ωB97X-D3(BJ) gives the saddle point for the gas-phase Ti(OH)Cl$_{3}$ + H$_{2}$O → Ti(OH)$_{2}$Cl$_{2}$ + HCl protonolysis reaction (singlet path) an absolute value of the imaginary frequency of 802 cm-1 and a Hirshfeld group charge Q of the atoms originating from the first reactant of -0.06 e.
harmonic transition-state theory on rev-vdW-DF2 gives the reaction Ru(acac)2(CO)2* + O* → Ru(acac)2(CO)* + CO2* on Ru(10-15) precovered with 5.9 O per nm² (1.69 nm² cell, acac: acetylacetonate) (remark: this method missed its lab check on clean surfaces' barriers; the layer rearranges into a higher form than its reference, and a lower one may exist; the search may have missed a lower arrangement of the layer; the barrier may be too low, as DFT didn't follow the whole path; DFT didn't follow the whole path; may be too fast, as any rise to the separated fragments isn't counted) a log10 of the forward rate constant in s⁻¹ at 200 °C, per site at unit coverages of -5.8, a log10 of the forward rate constant in s⁻¹ at 300 °C, per site at unit coverages of -2.4 and a log10 of the forward rate constant in s⁻¹ at 400 °C, per site at unit coverages of 0.0.
LAK on r²SCAN geometries predicts that a Ga atom (bonded to 4 O; 3.41 Å from the defect) at interstitial H (charge -1; as a hydroxyl; nearest metals Ga at 2.4 Å, Ga at 2.5 Å, Ga at 2.8 Å, Ga at 3.0 Å and Ga at 3.0 Å) in Ga$_{2}$O$_{3}$ in the amorphous phase (remark: such values missed their lab check; a learned potential made the glass; metals trap two of the electrons; includes a lasting rearrangement of the glass) has a ⁷¹Ga quadrupole coupling C_Q (eQV_zz/h) of 9.3 MHz.
r2SCAN predicts that oxygen replacing carbon at the Frank partial dislocation bordering an inserted extra plane in cubic C (space group Fd-3m, no. 227) (Burgers vector 1/3⟨111⟩, line along ⟨110⟩, fault plane (111), core structure: 5/7 ring, with every atom fourfold, one defect per 10.1 Å of line) (remark: not checked against measurements) has a (+1/0) transition level above the bulk valence band maximum for the defect at the dislocation core of 1.07 eV, a (0/-1) transition level above the bulk valence band maximum for the defect at the dislocation core of 2.67 eV, a bulk defect level (+1/0) above E$_{v}$ of 1.48 eV and a bulk defect level (0/-1) above E$_{v}$ of 3.55 eV.
r²SCAN+rVV10 predicts that rock salt AlN with Li on 16.7% of the cation sites and Ta on 16.7% of the cation sites (stress-free, one quasi-random Al32Li8Ta8N48 cell) has an effective coordination number around N of 5.7 and a mean N bond length of 2.054 angstrom.
r²SCAN on r²SCAN+rVV10 geometries gives a Mo atom (in Cl2MoO2; bonded to 2 O and 2 Cl, and to Br of the surface) of reacted MoO2Cl2 (turned into BrCl2MoO2 (with Br from the slab, on Si)) on (2×1)-reconstructed Si(100) surface with each dimer atom capped by one Br (coverage 0.85 per nm²) (remark: other products may be lower) a net Bader charge of the molybdenum atom in the ground state of 2.37 e.
LAK on r²SCAN geometries predicts that an In atom (bonded to 5 O and 1 H; to 6 O without the defect; 2.26 Å from the defect) at an O vacancy holding one H (charge +1; as H on metal; the missing O was bonded to 3 In and 1 Ga; nearest metals Ga at 1.9 Å, In at 2.3 Å, In at 2.6 Å, In at 2.7 Å and Ga at 3.6 Å) in amorphous indium-gallium oxide (1:1 In:Ga) (remark: such values missed their lab check, which had only other elements; a learned potential made the glass) has a ¹¹⁵In quadrupolar coupling constant C_Q of 188 MHz.
rev-vdW-DF2 gives the dissociation of adsorbed Co(CO)$_{3}$(NO) into adsorbed Co(CO)$_{2}$(NO) and CO on the Al/Co-terminated CoAl(110) surface bearing 4.4 CH$_{3}$ per nm² (0.91 nm² cell) (remark: the saddle has no imaginary mode on a rigid slab; the layer rearranges into a higher form than its reference, and a lower one may exist; further bonds break past the saddle) a r(Co···C) of the scissile bond in the transition structure of 2.53 angstrom, a transition-state net Bader charge of the adsorbate of -2.17 e and a change in forward activation energy on including zero-point energy of 0.00 eV.
harmonic transition-state theory on rev-vdW-DF2 predicts that the reaction ScBr3* + Si* → ScBr2* + SiBr* on Sc/Si-terminated ScSi(010) (axes c < a < b) (remark: this method missed its lab check on barriers; an adsorbate has partly split) has a log10(k$_{rev}$/s⁻¹) at 300 °C, per site at unit coverages of 11.4.
ωB97M-V/SMD//B3LYP-D4 predicts that the aqueous cleavage of the B-O bond of B(OH)F-OSi(OH)3 (a cluster model of borosilicate glass) by water (helped by NH3) (3 further explicit waters, etchant at 1 mol/L, associative path) (remark: this method missed its lab check) has an electronic complexation energy (reactant complex minus separated reactants) of -59.9 kJ mol⁻¹, a ΔE$_{elec}$ of TS1 (B-O formation) vs. separated reactants of -53.4 kJ mol⁻¹, a first-intermediate (adduct) electronic energy relative to the free reactants of -75.7 kJ mol⁻¹, a TS2 electronic energy (H transfer, vs. free reactants) of -75.7 kJ mol⁻¹, a relative electronic energy of the second intermediate (adduct, separated reactants set to zero) of -114.2 kJ mol⁻¹ and an electronic energy of TS3 (B-O bond cleavage) relative to the separated reactants of -49.3 kJ mol⁻¹.
rev-vdW-DF2 predicts that an ordered monolayer of the alcohol C4H10O (R-OH → RO* + H*, R = butyl, H* on a surface anion) on pristine (1-102) face of the α polymorph of Al$_{2}$O$_{3}$ (4.11 molecules per nm², 1 per cell) has a no. of gauche bonds in tails of 0 per cell, an average number of bonds formed with the substrate of 1 per molecule and a molecule–substrate bond length d(O–Al) of 1.83 angstrom.
ωB97M-V//ωB97X-D3(BJ) (ωB97X-V for some structures) gives the gas-phase oxygen transfer Ru(cymene) + N2O → RuO(cymene) + N2 (cymene: p-cymene) a κ(Eckart, 100 °C) at the highest triplet-path TS of 1, a κ(Eckart, 200 °C) at the highest triplet-path TS of 1, a κ(Eckart, 300 °C) at the highest triplet-path TS of 1 and a κ(Eckart, 400 °C) at the highest triplet-path TS of 1.
DD-r²SCAN predicts that interstitial N in wurtzite AlN (space group P63mc) (net spin 1 μB at charge +2 and 2 μB at charge +1) (remark: such values missed their lab check) has an E(q = +2, R$_{eq}$ of q = +1) − E(q = +2, R$_{eq}$ of q = +2) of 1.07 eV, a mean number of phonons emitted (Huang–Rhys factor) on relaxing in charge state +2 from the charge +1 geometry of 28, an effective phonon frequency ħΩ for charge state +2 in the +2/+1 configuration coordinate diagram of 33 meV, an E(q = +1, R$_{eq}$ of q = +2) − E(q = +1, R$_{eq}$ of q = +1) of 1.70 eV, a mean number of phonons emitted (Huang–Rhys factor) on relaxing in charge state +1 from the charge +2 geometry of 26 and an effective phonon frequency ħΩ for charge state +1 in the +2/+1 configuration coordinate diagram of 61 meV.
HSE06 predicts that a pair made of nitrogen-site fluorine and gallium-site boron (F$_{\mathrm{N}}$–B$_{\mathrm{Ga}}$) in wurtzite GaN (space group P6$_{3}$mc, no. 186) (charge +1, spin 1/2, about C1 symmetry, nucleus: F with 2 Ga at 1.95 to 1.97 Å, part of the defect, 2.59 Å from the atom with the most spin) (remark: this charge is never the stable one; in a test radical the isotropic part was over 25% off the all-electron value) has a ¹⁹F hyperfine A-tensor eigenvalue with the smallest absolute value of 1220 MHz, a principal value of A(¹⁹F) with the second-largest magnitude of 1227 MHz, a ¹⁹F principal hyperfine coupling constant (largest in magnitude) of 1515 MHz and a core-polarization contribution to the isotropic ¹⁹F hyperfine constant of -36.4 MHz.
PBEsol gives B/Lu co-doped rocksalt AlN with 4.17% B and 4.17% Lu on the cation sites (stress-free, one quasi-random Al44B2Lu2N48 cell) (remark: the same calculation in HSE06 missed its lab check) a calculated VBM–CBM gap (counting any defect levels) of 3.1 eV.
r²SCAN on HSE06 geometries gives a pair made of an oxygen-site vacancy and an oxygen-site vacancy (V$_{\mathrm{O}}$–V$_{\mathrm{O}}$) in zircon (ZrSiO$_{4}$) (charge -1, spin 1/2, about C2 symmetry, nucleus: O with 1 Si at 1.64 Å and 2 Zr at 2.12 to 2.23 Å, 2.23 Å from the atom with the most spin, mean of 2 alike) (remark: this charge is never the stable one) a ¹⁷O nuclear quadrupole coupling e²Qq/h of -3.09 MHz and a ∫(ρ↑ − ρ↓) dV over the atom's Voronoi cell of 0.024 electrons.
LAK on r²SCAN geometries gives an In atom (with a share of the trapped electrons; neighbours O at 2.15, 2.19, 2.25, 2.29 and 2.37 Å; nearest metal Zn at 2.88 Å; 2.88 Å from the defect) at interstitial H (charge -1; as a hydroxyl; nearest metals Zn at 2.5 Å, In at 2.7 Å, In at 2.9 Å, In at 2.9 Å and In at 3.1 Å) in amorphous indium-zinc oxide (5:1 In:Zn) (remark: such values missed their lab check, which had only other elements; a learned potential made the glass; it may ionize in a larger cell; metals trap two of the electrons, and in HSE06 such forms are almost never as stable as charge +1; includes a lasting rearrangement of the glass) a ¹¹⁵In quadrupolar coupling constant C_Q of -180 MHz and a quadrupolar asymmetry parameter η$_{Q}$ of 0.44.
rev-vdW-DF2 gives a bilayer of α-In2Se3-type Al2Se3 (fourfold side down) in AbBcA BaAcB stacking (sites lettered from the bottom, anions in capitals) (remark: not checked against measurements; rough, as the gap is nearly or fully closed) a valence-band maximum (VBM) vs. vacuum above the slab of -6.632 eV and an energy of the conduction band bottom with the top-side vacuum level set to zero of -6.540 eV.
r²SCAN-D4//ωB97X-D3(BJ) gives the reactant complex of the gas-phase abstraction SiH(N(CH3)2)3 + Cl → Si(N(CH3)2)3 + HCl (doublet) (remark: not checked against measurements) an enthalpy minus the summed enthalpies of the isolated reactants, all at 298 K of -112.2 kJ mol⁻¹.
r²SCAN+rVV10 gives a shorted FeCAP made of (001)-oriented Pca21 Hf$_{0.5}$Zr$_{0.5}$O$_{2}$ and (111)-oriented, nitrogen-terminated TiN electrodes (8 cation planes thick, ordered alloy, rock-salt TiN strained to fit the film, abrupt single-domain model, polarization counted from cubic fluorite, with 1/2 H added for each outermost cation at its top interface, polarized toward the top interface) (remark: not checked against measurements) a bulk-averaged out-of-plane polar cation–anion offset Δz$_{bulk}$ of 0.29 angstrom.
r²SCAN+rVV10 with HSE06 band edges gives bismuth-site hafnium (Hf$_{\mathrm{Bi}}$) in rhombohedral Bi$_{2}$Se$_{3}$ (space group R-3m, no. 166) (in the growth that favours it most, with chemical potentials relative to the elements of -3.17 eV for Hf and 0 eV for Bi) (remark: not checked against measurements) a formation energy at the VBM for charge state +1 of -0.29 eV and a ΔH$_{f}$ (E$_{F}$ = E$_{VBM}$ + E$_{g}$/2) of 0.11 eV.
RPBE//rev-vdW-DF2 predicts that F* on Ir(100) (remark: the same calculation in rev-vdW-DF2 missed its lab check on binding energies) has a G$_{ads}$ (harmonic), 10 Pa, 200 °C of -2.35 eV, a G$_{ads}$ (harmonic), 10 Pa, 300 °C of -2.14 eV and a G$_{ads}$ (harmonic), 10 Pa, 400 °C of -1.93 eV.
transition-state theory with Eckart tunneling on ωB97M-V//ωB97X-D3(BJ) predicts that gas-phase ligand exchange between ReF$_{6}$ and SiH$_{2}$Cl$_{2}$ to form ReClF$_{5}$ and SiH$_{2}$ClF (remark: not checked against measurements; strong spin-orbit coupling is left out) has a high-pressure-limit log₁₀(reaction efficiency per collision) at 100 °C of -20.4, a high-pressure-limit log₁₀(reaction efficiency per collision) at 200 °C of -17.3, a high-pressure-limit log₁₀(reaction efficiency per collision) at 300 °C of -15.2 and a high-pressure-limit log₁₀(reaction efficiency per collision) at 400 °C of -13.8.
r²SCAN+rVV10 predicts that the reaction O-H* + InMe2(dmp) → O-InMe(dmp)* + CH4 (first ligand exchange; dmp = 3-dimethylaminopropyl) on hydroxylated cubic bixbyite In$_{2}$O$_{3}$(111) with 3.4 bridging OH groups per nm² (1.78 nm² cell) has a transition-state interatomic distance of the H–C bond made in the reaction of 1.38 angstrom, a transition-state interatomic distance of the In–O bond made in the reaction of 3.48 angstrom, a d(O–H) at the TS (bond cleaved) of 1.27 angstrom, a d(In–C) at the TS (bond cleaved) of 2.50 angstrom and a lower limit of the transition-state imaginary frequency of 1208 cm-1.
harmonic transition-state theory on optB88-vdW//rev-vdW-DF2 gives the reaction Rh(PF3)* → Rh* + PF3* on Al/Rh-terminated RhAl(110) precovered with 11.9 Al per nm² (1.01 nm² cell) (remark: the same calculation in rev-vdW-DF2 missed its lab check on clean surfaces' barriers) a log10 of the forward rate constant in s⁻¹ at 200 °C of 7.0, a log10 of the forward rate constant in s⁻¹ at 300 °C of 8.1, a log10 of the forward rate constant in s⁻¹ at 400 °C of 8.9 and a log10(k$_{rev}$/s⁻¹) at 300 °C, per site at unit coverages of 11.8.
harmonic transition-state theory on RPBE//rev-vdW-DF2 predicts that Al(C$_{2}$H$_{5}$)$_{2}$F_ads → Al(C$_{2}$H$_{5}$)$_{2}$_ads + F_ads on aluminum-terminated Ni$_{2}$Al$_{3}$(10-11) has a log10 of the forward rate constant in s⁻¹ at 200 °C of 6.3, a log10 of the forward rate constant in s⁻¹ at 300 °C of 7.4, a log10 of the forward rate constant in s⁻¹ at 400 °C of 8.1, a log10(k$_{rev}$/s⁻¹) at 300 °C, per site at unit coverages of 8.6 and a log10 of the reaction probability per incident gas molecule at 300 °C of -1.8.
r2SCAN predicts that a pair made of gallium-site zinc and gallium-site tin (Zn$_{\mathrm{Ga}}$–Sn$_{\mathrm{Ga}}$) in cubic GaAs (in its lowest form at each charge) has a lowest eigenvalue of the elastic dipole tensor in charge state 0 (positive for lattice expansion) of 4.5 eV, an intermediate eigenvalue of the elastic dipole tensor in charge state 0 (positive for lattice expansion) of 4.6 eV and a largest eigenvalue of the defect force-dipole tensor at charge 0 (positive when the defect expands the lattice) of 4.8 eV.
r2SCAN gives the bound B–vacancy pair, with the vacancy on the Ta site, in hexagonal TaN (space group P-62m, no. 189) (the lowest of the inequivalent Ta sites) (remark: not checked against measurements; includes the vacancy's move to another kind of site) a log10 of the vacancy-to-host-atom ratio at which half of the boron is trapped at 100 °C of -31.8, a log10 of the vacancy-to-host-atom ratio at which half of the boron is trapped at 400 °C of -17.7 and a log10 of the vacancy-to-host-atom ratio at which half of the boron is trapped at 800 °C of -11.1.
r²SCAN on r²SCAN+rVV10 geometries predicts that the reaction As-Se + HF → As-F + H-Se of one molecule with one As-Se bond in As$_{2}$Se$_{3}$ glass (at one 2.4 Å bond picked as typical, with the attacked As bonded to 3 Se, and the leaving Se to 2 As at an angle of 100° to the bond) (remark: not checked against measurements; a learned potential made the glass) has an energy of the pre-reaction complex relative to the gas-phase molecule and the bare glass of -0.26 eV.
ωB97M-V/SMD//B3LYP-D4 predicts that the first transition state in the aqueous cleavage of the Si-O bond of Si(OH)3-OGa(OH)2(H2O) (a cluster model of a silicate of Ga) by HF with H3O⁺ (3 further explicit waters, etchant at 1 mol/L, its parts already together, associative path; at this point: Si-F forms) has a Si–O(leaving group) Wiberg bond index of 0.75, an IAO charge on the central Si atom of 1.89 e, a net atomic charge of the leaving O from IAO population analysis of -1.00 e and a WBI of the forming Si–F bond of 0.28.
RPBE//rev-vdW-DF2 predicts that Al(CH$_{3}$CH(CH$_{2}$)CH$_{3}$)F* → AlF* + CH$_{3}$CH(CH$_{2}$)CH$_{3}$* on the Al/Ru-terminated RuAl(110) surface (remark: this method puts whole depositions too far uphill) has an energy of reaction with all species adsorbed separately of -0.26 eV.
harmonic transition-state theory on optB88-vdW//rev-vdW-DF2 gives the reaction Ni(tmeda)(C2H4)Cl* → Ni(tmeda)Cl* + C2H4* on Ni(111) (tmeda: tetramethylethylenediamine) (remark: the same calculation in rev-vdW-DF2 missed its lab check on barriers; the path may rise further; only an estimate, as no saddle converged; further bonds break past the saddle) a log10 of the forward rate constant in s⁻¹ at 200 °C of 9.7, a log10 of the forward rate constant in s⁻¹ at 300 °C of 10.3, a log10 of the forward rate constant in s⁻¹ at 400 °C of 10.7 and a log10(k$_{rev}$/s⁻¹) at 300 °C, per site at unit coverages of 3.7.